{"compound": "RbMgAgTe₂", "space_group": "I4̄m2", "method": "SOGGA", "ΔEf [eV/atom]": -0.71}
{"compound": "RbAu₂PSe₄", "space_group": "I222", "method": "DFT (LDA)", "hole conductivity effective mass (directional harmonic mean) [mₑ]": 0.713}
{"compound": "Cs₂Ca₂H₂ClF₃", "space_group": "Fmmm", "method": "DFT-r2SCAN", "electron band mass [mₑ]": 0.62}
{"compound": "Ir₄Co", "system": "(0001)-oriented film, ~11 Å thick ({111} of the parent cubic lattice), outermost Ir replaced by Pt", "method": "DFT-r2SCAN", "workfunction [eV]": 5.67}